Calculated properties

| Crystal | Symmetry | Case | Functional | Calculated electronic band gap [eV] |
|---|---|---|---|---|
| BaSr2Sb2 | P-3m1 | - | vdW-DF3-opt1 | 0.43 |
| Mn4HgSTe4 | R3m | on the lattice of Mg4HgSTe4 | PBEsol+DMFT | 0.99 |